Calculated properties

compound	system	theory	remark	result
acid-hydrolytic rupture of the Si–N linkage of Si(NHSiH₃)₃-NH₂ (a molecular model of silicon nitride) by H₃O⁺ in aqueous media	3 additional explicit water molecules, 1 M etchant, associative mechanism	r²SCAN-D4/SMD//B3LYP-D4	this method missed its lab check; ωB97M-V's Si-N barriers are far below those from measured etch rates	maximum Gibbs energy rise from the reactants or any minimum to a later transition state at 25 °C 31.2 kJ/mol; base-10 logarithm of the per-bond Eyring rate in s⁻¹ at 25 °C and an etchant concentration of 1 mol L⁻¹ 7.3
otherwise H-saturated Si(110)	reaction SiH2Cl2(g) → SiHCl2* + H* (dissociative adsorption; SiHCl2 goes to the Ge atom and H to the Si atom) at two bonded surface atoms (bare Si and bare Ge), 1.25 nm² supercell	transition-state theory on r²SCAN+rVV10	this method missed its lab check on barriers	log10[k(800 °C)/s⁻¹], starting from the adsorbed state 10.1; log10[k(1000 °C)/s⁻¹], starting from the adsorbed state 10.3
α-cristobalite SiO₂(101) with 4.9 Q³ silanols/nm²	Si atom (in C4H12N2Si; bonded to H and 2 N, and to O of the surface) of the adsorbed product of the step O-SiH(NMe2)2* + H → O-SiH(NMe2)(NMeCH2)* + H2 (earlier: SiH(NMe2)3 binds at O-H and loses NMe2 as HNMe2), adsorption density 0.61 nm⁻²	r²SCAN on r²SCAN+rVV10 geometries	the product may have lower forms	Si Bader charge (ground state) 3.01 e; final-state Bader charge of Si, including the core-hole charge 2.85 e; Bader electron gain ΔN of the adsorbate in response to core ionization (overestimates the transferred charge) 0.22
decomposition of surface-bound CH₃NC(CH₃)NCH to surface-bound CH₃NC(CH₃)NC and hydrogen adatom on Cu(111)	-	harmonic transition-state theory on RPBE//rev-vdW-DF2	-	log10 of the rate constant of the forward reaction in s⁻¹ at 200 °C 6.5; log10 of the rate constant of the forward reaction in s⁻¹ at 300 °C 7.8; log10 of the rate constant of the forward reaction in s⁻¹ at 400 °C 8.7; log10(k_rev/s⁻¹) at 300 °C, per site at unit coverages 6.4
tetragonal (P42/nmc) Hf₀.₅Zr₀.₅O₂ doped with 3.12 at.% Ti (cation basis)	σ = 0, single SQS configuration, Zr₁₆Hf₁₅TiO₆₄	HSE06 on r²SCAN+rVV10 geometries	not checked against measurements	highest occupied state relative to that of the ferroelectric Pca2_1 phase (anion alignment) -0.16 eV; CBO with respect to the polar Pca21 phase, aligned at the anions 0.37 eV
gas-phase reaction Pd(PMe3)2 → Pd(PMe3) + PMe3	-	r²SCAN-D4//PBE0-D3(BJ)	not checked against measurements	bond dissociation enthalpy, ΔH_298 167.3 kJ/mol
monoclinic (P21/c) ZrO2 with Ge on 6.25% of the cation sites	clamped to the polar phase's (111) plane at +3% biaxial strain, in its own lowest orientation, one quasi-random Zr30Ge2O64 cell	r2SCAN meta-GGA	not checked against measurements	calculated electronic band gap (counting any defect levels) 3.95 eV
monoclinic HfO₂	Li at an interstitial site (Liᵢ), N↑ − N↓ equivalent to 1 μB at q = 0 and 0 μB at q = -1	r2SCAN meta-GGA	one charge is never the lowest (negative U); one charge would lose its carrier to a band; the host also self-traps holes; such energies were too low in their lab check	vertical emission energy for radiative hole capture at charge state -1 3.86 eV
H-passivated Si(001)-2×1, except at the reaction site, with a single As atom in the closest non-bonded top-layer site of the same type	reaction SiH2Cl2(g) → SiH2Cl* + Cl* (dissociative adsorption) at the two atoms of one dimer (bare Si and bare Si), no H on As, 2.36 nm² surface cell	HSE06-D3(BJ)//r²SCAN+rVV10	r2SCAN+rVV10 missed its lab check on barriers	energy barrier measured from the adsorbed state 0.02 eV; transition-state energy relative to the separated reactants -0.54 eV; reverse barrier 2.06 eV; effective energy barrier (largest climb from any state to any later state on the path) 0.02 eV
F-covered amorphous Al₂O₃ (7.2 F atoms/nm²)	ligand transfer F* + TiCl4 → Cl* + TiFCl3, which hands Cl to a top Al atom (originally bonded to 2 O and 2 F), 1.11 nm² supercell	ωB97M-V//r²SCAN+rVV10	not checked against measurements; one patch of a glass that a learned potential made; the surface is metastable, as it has a lower form	adsorption energy before reaction (negative if bound) -1.02 eV; reaction energy from the separated reactants to the separated products -0.03 eV; reaction energy before product desorption, relative to the separated reactants -0.96 eV; desorption energy of the product molecule 0.93 eV
the gas-phase dissociative electron attachment e⁻ + WO2F2 → WO2F⁻ + F	-	ωB97M-V//ωB97X-D3(BJ)	not checked against measurements	thermochemical onset at 0 K 3.42 eV
clean (111) face of CoSi₂ exposing a Si-Co-Si triple layer	reaction Hf(NMe2)4 → C8H23HfN4* + H* (by C-H scission; Hf(NMe2)4 = tetrakis(dimethylamido)hafnium), surface cell area 1.10 nm²	rev-vdW-DF2//r²SCAN+rVV10	not checked against measurements	reaction energy to the adsorbed products, relative to the separated reactants -2.23 eV